## hcp-Ru STGB (10-13)[1-210] with Cu solute, most stable site, solute coverage of 1 atom per 0.67 nm²
r2SCAN results
shortest Cu-Ru distance from the solute: 2.50 Å
Bader charge of the Cu solute: 0.05 e
atomic volume of the Cu solute (Voronoi): 14.0 Å³